NbSi₂ (P6₂22), freestanding 1.1-nm-thick (0001)-oriented thin film, 5-atomic-layer-thick film
functional: RPBE on rescaled r2SCAN geometries
electronic density of states at the Fermi energy, N(E_F): 0.995 states/(eV atom)

monoclinic HfO₂(001) hydroxylated to 7.6 bridged OH groups/nm², N atom (in C11H24HfN3; bonded to 2 C and Hf; accepting an H bond from O) of reacted HfCp(NMe2)3 (turned into C11H24HfN3 (with H from the slab, on Hf and O)), adsorption density 0.95 nm⁻²
functional: r2SCAN on r2SCAN+rVV10 geometries
remark: other products may be lower
Bader effective charge of nitrogen in the ground state: -1.28 e
QTAIM charge of N in the presence of the core hole, including the hole's charge: -1.20 e
screening electrons gained by the adsorbate with the core hole (Bader count, which overstates charge transfer): 0.18